Calculated properties

| Crystal | Symmetry | System | Method | Remark | Result |
|---|---|---|---|---|---|
| A-type La₂O₃ | - | Al interstitial | DD-RSH-CAM | this charge state isn't settled | nearest-neighbour distance dNN of Al (neighbour: O), charge +3 1.74 Å; nearest-neighbour distance dNN of Al (neighbour: O), charge +1 1.80 Å |
| the reaction cyclo[C(CHC)CCCHCH]* → cyclo[CCCCHCH]* + CHC* on Al-terminated RuAl(100) | - | - | rev-vdW-DF2 | not checked against measurements | ΔEr (each adsorbed species calculated separately) 1.17 eV |
| bare Rh(111) | - | N atom (in C8H24N4Ta; bonded to 2 C and Ta; N-C 1.44 Å, N-Ta 2.06 Å) of reacted Ta(NMe2)5 (split into C8H24N4Ta (on Rh) and C2H6N (on Rh)), coverage 1.01 per nm² | r2SCAN on r2SCAN+rVV10 geometries | other products may be lower | ground-state Bader charge of N -1.25 e |
| Al substituting for Rh at the Σ3 (112)[1-10] symmetric tilt grain boundary in CsCl-type RhAl | - | one antisite atom per 0.87 nm² | GGA-PBEsol | not checked against measurements | solute binding energy at the most stable site relative to a substitutional site in bulk RhAl, negative if bound -1.26 eV |
| bare Mo(110) | - | ethanol adsorbed, 1.12 nm² cell | RPBE//r2SCAN+rVV10 | not checked against measurements | adsorption energy for molecular (undissociated) adsorption, negative if favourable -0.14 eV |
| gaseous NbI4 | - | - | ωB97M-V//ωB97X-D3(BJ) | - | spin multiplicity M of the ground electronic state 2 |
| gas-phase reaction SbH2Me → SbH + CH4 | - | - | ωB97M(2)//PBE0-D3(BJ) | not checked against measurements; the products need a change of spin | enthalpy of activation, ΔH‡, at T = 298 K for one step 186.9 kJ/mol |
| 5-layer stack of BN in Ab Ca Bc Ca Ab stacking | - | registry given bottom first, anions in caps | HSE06 on r2SCAN+rVV10 geometries | not checked against measurements | computed band gap 5.56 eV |
| O vacancy filled by one H in amorphous InGaZnO₄ | - | charge state 0, H bonded to Ga (1.59 Å) and Zn (1.84 Å), closest O 2.50 Å away from H | r²SCAN | a learned potential made the glass | Bader charge of H -0.45 e |
| W at the fcc Cu Σ9 (221)[1-10] symmetric tilt GB | - | Cu substitutional site, 1.6 Å off the boundary plane, 1 solute/0.77 nm² | r²SCAN | this method missed its lab check | solute binding energy relative to a substitutional site in bulk Cu, negative if bound -0.13 eV |
| initially bare α-quartz SiO2(0001), closed by siloxane bridges, after replacing 1.4 O per nm² by 2 Cl each | - | 1.44 nm² cell | RPBE//r2SCAN+rVV10 | a rebuilt layer, which a real surface needn't reach | change in the vacuum level from the unmodified surface, with potentials aligned deep in the slab 0.07 eV |
| W | Im-3m | vacancy-mediated jump of one Al solute atom into an adjacent vacant W site, jump vector (0.5, 0.5, 0.5) in fractional coordinates, jump length 2.74 Å | LAK + a wind-force scattering model | the same calculation in r2SCAN missed its lab check; the calculated sign isn't robust; its sign is often wrong in transition metals | electron-wind coefficient K = Z*_wind ρ for current along the jump (negative for a push along the electron flow) 15 micro-ohm cm |